r²SCAN + SOC gives positive charge carriers (holes) in tantalum oxide phosphate (space group Pnma) a thermoelectric power (TEP) at 300 K with doping of 1e+18 per cubic centimetre of 706 μV/K, a thermoelectric power (TEP) at 300 K with doping of 1e+19 per cubic centimetre of 508 μV/K, a thermoelectric power (TEP) at 300 K with doping of 1e+20 per cubic centimetre of 310 μV/K and a thermoelectric power (TEP) at 300 K with doping of 1e+21 per cubic centimetre of 112 μV/K.